* decomposition of surface-bound CCHO to surface-bound CCO and hydrogen adatom on Ru(10-11): r2SCAN+rVV10//rev-vdW-DF2 (remark: the same calculation in rev-vdW-DF2 missed its lab check) energy barrier for the surface reaction from the adsorbed initial state 0.71 eV
* breakdown of CHC(C)CH already adsorbed on molybdenum (111) into CHCC* and CH*: r2SCAN+rVV10//rev-vdW-DF2 (remark: the same calculation in rev-vdW-DF2 missed its lab check; the barrier may be too low, as DFT didn't follow the whole path) energy barrier for the surface reaction from the adsorbed initial state 0.79 eV
* decomposition of surface-bound CH4 to surface-bound CH3 and hydrogen adatom on Rh(111): r2SCAN+rVV10//rev-vdW-DF2 (remark: the same calculation in rev-vdW-DF2 missed its lab check; the slab's lower magnetic state isn't used) energy barrier for the surface reaction from the adsorbed initial state 0.58 eV, apparent activation energy relative to the gas-phase reactant 0.37 eV
* reaction Cu(hfac)2* → Cu(hfac)* + hfac* on Al-terminated θ-CuAl2(001) precovered with 3.8 C2H5 per nm², 1.83 nm² cell, hfac: hexafluoroacetylacetonate: optB88-vdW//rev-vdW-DF2 (remark: the same calculation in rev-vdW-DF2 missed its lab check on clean surfaces' barriers; the surface itself rearranges; further bonds break past the saddle) energy barrier for the surface reaction from the adsorbed initial state 0.27 eV, apparent activation energy relative to the gas-phase reactant -4.68 eV, ΔEa,app (covered − clean), with gas-phase reference states 1.63 eV
* COOH* dissociation to CO* + OH* on NiSi2(111)-Si: RPBE//rev-vdW-DF2 energy barrier for the surface reaction from the adsorbed initial state 0.74 eV
* CH3NH2* → CH2NH2* + H* on the Al-terminated Al3Ta(110) surface: RPBE//rev-vdW-DF2 energy barrier for the surface reaction from the adsorbed initial state 1.75 eV, apparent activation energy relative to the gas-phase reactant 1.14 eV
* the reaction MoO2N* → MoO2* + N* on Mo/N-terminated β-Mo2N(001): r2SCAN+rVV10//rev-vdW-DF2 (remark: the same calculation in rev-vdW-DF2 missed its lab check) energy barrier for the surface reaction from the adsorbed initial state 0.90 eV
* dissociation of adsorbed CF into C* and F* on Ir(211): optB88-vdW//rev-vdW-DF2 (remark: the same calculation in rev-vdW-DF2 missed its lab check) energy barrier for the surface reaction from the adsorbed initial state 1.07 eV
* decomposition of surface-bound CH3C(CH)O to surface-bound CH3C(C)O and hydrogen adatom on Ni(111): RPBE//rev-vdW-DF2 energy barrier for the surface reaction from the adsorbed initial state 0.67 eV
* dissociation of SiHN(CH3)2* into SiN(CH3)2* and H* on Si-terminated hexagonal MoSi2(10-11): rev-vdW-DF2 (remark: this method missed its lab check) energy barrier for the surface reaction from the adsorbed initial state 0.87 eV
* elementary step CNH2* → CNH* + H* at the Al/Sc-terminated (111) surface of Al3Sc: RPBE//rev-vdW-DF2 energy barrier for the surface reaction from the adsorbed initial state 1.15 eV
* CH3F* → CH3* + F* step on the Al-terminated γ-TiAl(110) slab: rev-vdW-DF2 (remark: this method missed its lab check; the program warned about an electronic state) energy barrier for the surface reaction from the adsorbed initial state 0.56 eV, apparent activation energy relative to the gas-phase reactant 0.28 eV
* the reaction CH3CH2CH2CH* → CH3CH2CH2C* + H* on Si-terminated C54-TiSi2(111): r2SCAN+rVV10//rev-vdW-DF2 (remark: the same calculation in rev-vdW-DF2 missed its lab check) energy barrier for the surface reaction from the adsorbed initial state 0.61 eV
* decomposition of adsorbed CCCCC to adsorbed CCCC and adsorbed atomic carbon on Ni/Si-terminated NiSi(111): rev-vdW-DF2 (remark: this method missed its lab check; the surface itself rearranges) energy barrier for the surface reaction from the adsorbed initial state 1.83 eV
* decomposition of surface-bound AlH2 to surface-bound AlH and hydrogen adatom on Cu(111): optB88-vdW//rev-vdW-DF2 (remark: the same calculation in rev-vdW-DF2 missed its lab check) energy barrier for the surface reaction from the adsorbed initial state 0.07 eV